{"compound": "orthorhombic CH3Cl3Sn", "space_group": "Pnma", "system": "at p = 6 GPa", "method": "DFT (LDA)", "effective mass of electrons [m0]": 0.63}